{"formula": "hydrogenated amorphous silicon (a-Si:H) containing 10% hydrogen (H12Si108 supercell)", "case": "reaction Si-H + HBr → Si-Br + H2 of one molecule with one Si-H bond, one 1.49 Å Si–H bond picked for a low transition state, attacked Si bonded to H at 1.49 Å and Si at 2.37, 2.42 and 2.48 Å, leaving H bonded to 1 Si", "xc": "transition-state theory on r2SCAN+rVV10", "remark": "not checked against measurements; a learned potential made the glass; other bonds change too; some cells of the glass have a lower form; may be several orders of magnitude too high; the highest of 3 saddles; a higher saddle may lie on the way; the gap nearly closes, so one determinant may be unreliable; no tunnelling or back reaction", "log10 of the rate per bond in s⁻¹ (in equilibrium with the gas at 1 bar, 25 °C)": 1.0}
{"formula": "non-crystalline SrTiO3", "case": "reaction Ti-O + H2 → Ti-H + H-O of one molecule with one Ti-O bond, at one 1.79 Å bond chosen for a low-energy saddle point, where the Ti under attack has 5 O neighbours and the leaving O has 1 Ti and 3 Sr, its other bonds lying at 108°, 119° and 131° to this one", "xc": "transition-state theory on r2SCAN+rVV10", "remark": "not checked against measurements; a learned potential made the glass; other bonds change too; the search is unsure in glasses with a metal; reducing the cations instead may be far more favourable; the attacked bond doesn't fully break; no tunnelling or back reaction", "log10 of the rate per bond in s⁻¹ (in equilibrium with the gas at 1 bar, 400 °C)": 0.2, "log10 of the rate per bond in s⁻¹ (in equilibrium with the gas at 1 bar, 900 °C)": 2.8}